Computed values

MnCo in Pm-3m by DFT (LDA) => net moment 2.0 μB/atom
Li5Cr4CoO10 in R-3m by PBE+U => net moment 0.6 μB/atom
FeAs (iron monoarsenide) in P63/mmc, at the lattice parameters of FeSb by WC => net moment 1.0 μB/atom
Heusler Co2MnGa in Fm-3m by DFT (r2SCAN) => net moment 1.1 μB/atom; vs experiment: saturation moment per atom = 1.01 μB (cubic Heusler)
Mn3SnAs in R-3m by HSEsol (remark: not the ground state) => net moment 0.0 μB/atom
rutile-type cobaltous fluoride by rSCAN => net moment 0.0 μB/atom
B2 TiCo by DFT (PBEsol) => net moment 0.4 μB/atom
NiFe in P4mm, under biaxial strain of -1.5% in the (001) plane by DFT (PBEsol) => net moment 1.6 μB/atom; vs experiment: unstrained Fe0.5Ni0.5 (alloy, Fm-3m): saturation moment per atom = 1.56 μB (single crystal, 300 K, disordered, volume magnetization)
CoPd3B2 in Fmm2 by DFT (PBEsol) => net moment 0.2 μB/atom
MgMn4O8 in F-43m by revPBE => net moment 0.8 μB/atom
Fe2Co3Ni3 in P4mm by DFT (PBEsol) => net moment 1.5 μB/atom
MoCoIr in Imma by DFT (PBEsol) => net moment 0.4 μB/atom